Simulation summary

## Sn2Ta2O7 in C2/m
r2SCAN meta-GGA results
highest Γ-point phonon frequency of the simulation cell: 839.3 1/cm

## Lu2ScInGaN5 in Imm2
SevenNet-0+D3(BJ) (machine-learned potential) results
highest Γ-point phonon frequency of the simulation cell: 561.7 1/cm

## wurtzite Si0.5Ge0.5 in P63mc
GFN1-xTB (tight binding) results
highest Γ-point phonon frequency of the simulation cell: 333.0 1/cm

## Al4N2PAs in Pmm2
MACE-MPA-0 (machine-learned potential) results
remark: doubtful: it relaxed to a cell whose proportions differ from the given one's by over 8%
highest Γ-point phonon frequency of the simulation cell: 561.9 1/cm

## AgBTeSe in I212121
DFT (PBEsol) results
highest Γ-point phonon frequency of the simulation cell: 565.7 1/cm

## Sn3Te2I2 in C2/m
HSE06 hybrid DFT results
highest Γ-point phonon frequency of the simulation cell: 140.2 1/cm

## tetragonal WO3 in P4/nmm, (100) biaxial strain, ε = -1.2%
rev-vdW-DF2 results
highest Γ-point phonon frequency of the simulation cell: 1060 1/cm
energy relative to the unstrained structure: 3.245 meV atom⁻¹
average in-plane stress (tensile positive): -3.190 GPa

## BaRhSi3 in Fmm2
MACE-MPA-0 (machine-learned potential) results
highest Γ-point phonon frequency of the simulation cell: 325.0 1/cm

## AlB2As2Sb in P3m1
DFT (PBEsol) results
highest Γ-point phonon frequency of the simulation cell: 623.7 1/cm

## ordered Ba0.5Ca0.5N6 in Pm
HSE06 hybrid DFT results
highest Γ-point phonon frequency of the simulation cell: 2284 1/cm

## BiAlO3 in Cm
DFT (PBEsol) results
highest Γ-point phonon frequency of the simulation cell: 748.1 1/cm

## ordered Cd0.5Hg0.5Te in Pmn21
PET-MAD-S 1.6 (machine-learned potential) results
highest Γ-point phonon frequency of the simulation cell: 149.3 1/cm
E_mix (ref. CdTe and HgTe, both P42/mnm): 2.152 meV atom⁻¹

## BeZn3SeS3 in Pmm2
DFT (PBEsol) results
highest Γ-point phonon frequency of the simulation cell: 529.3 1/cm

## AgNS3 in R3m
DFT (PBEsol) results
highest Γ-point phonon frequency of the simulation cell: 823.9 1/cm

## CdAgScTe3 in P1
r2SCAN meta-GGA results
highest Γ-point phonon frequency of the simulation cell: 248.8 1/cm

## ordered Ba0.5Ca1.5BeN2 in Amm2
HSE06 hybrid DFT results
highest Γ-point phonon frequency of the simulation cell: 1258 1/cm
E_mix (ref. Ba2BeN2 and Ca2BeN2, both I4/mmm): 93.22 meV atom⁻¹

## Y2SeOF2 in P4mm
r2SCAN meta-GGA results
highest Γ-point phonon frequency of the simulation cell: 555.2 1/cm

## Be4SO3 in Amm2
HSE06 hybrid DFT results
highest Γ-point phonon frequency of the simulation cell: 921.0 1/cm
E_mix (ref. BeO and BeS, both P42/mnm): 260.8 meV atom⁻¹

## AgAlSeS in I212121
PET-OMAD-S (machine-learned potential) results
highest Γ-point phonon frequency of the simulation cell: 417.2 1/cm
E_mix (ref. AgAlSe2 and AgAlS2, both I-42d): 4.134 meV atom⁻¹

## Fr2Na3BrCl4 in Cm
r2SCAN meta-GGA results
highest Γ-point phonon frequency of the simulation cell: 203.5 1/cm
E_mix (ref. Fr2Na3Br5 and Fr2Na3Cl5, both C2/m): 2.843 meV atom⁻¹

## ordered Hg0.25Cd0.75O in Pmmm
PET-OMat-S (machine-learned potential) results
highest Γ-point phonon frequency of the simulation cell: 394.6 1/cm

## Rb2AsPSe6 in Imm2
PET-OMat-S (machine-learned potential) results
highest Γ-point phonon frequency of the simulation cell: 481.6 1/cm

## MnSnBr6 in R-3
r2SCAN meta-GGA results
highest Γ-point phonon frequency of the simulation cell: 216.0 1/cm
largest local magnetic moment (spin contribution): 4.562 Bohr magnetons

## Ru2CoNi2 in C2/m
r2SCAN meta-GGA results
remark: doubtful
highest Γ-point phonon frequency of the simulation cell: 275.4 1/cm
E_mix (ref. Ru2Co3 and Ru2Ni3, both R-3m): 2.584 meV atom⁻¹

## ZrTi2Pd3Zn6 in Imm2
SevenNet-0 (machine-learned potential) results
highest Γ-point phonon frequency of the simulation cell: 201.0 1/cm

## Nb8Ni3Ru in C2/m
DFT (PBEsol) results
remark: doubtful: the cells may differ in a second way, such as a distortion that only some of them made, so their differences needn't come from the stated change
highest Γ-point phonon frequency of the simulation cell: 259.3 1/cm

## BeCdZn2Te4 in Cm
DFT (PBEsol) results
highest Γ-point phonon frequency of the simulation cell: 446.8 1/cm
E_mix (ref. BeZnTe2 and CdZnTe2, both Cm): 22.59 meV atom⁻¹

## rock-salt CaO
r2SCAN+rVV10 results
highest Γ-point phonon frequency of the simulation cell: 399.7 1/cm

## ordered K0.5Rb0.5HI2 in I422
MACE-MPA-0 (machine-learned potential) results
highest Γ-point phonon frequency of the simulation cell: 819.3 1/cm
E_mix (ref. RbHI2 and KHI2, both I4/mcm): 2.456 meV atom⁻¹

## CuAg2 in Fmmm
MACE-MPA-0 (machine-learned potential) results
remark: doubtful: the cells may differ in a second way, such as a distortion that only some of them made, so their differences needn't come from the stated change
highest Γ-point phonon frequency of the simulation cell: 169.1 1/cm

## BiPS in P1
rVV10 results
remark: doubtful: the cells may differ in a second way, such as a distortion that only some of them made, so their differences needn't come from the stated change
highest Γ-point phonon frequency of the simulation cell: 422.1 1/cm

## GaGeS in C2/m
r2SCAN+rVV10 results
highest Γ-point phonon frequency of the simulation cell: 329.7 1/cm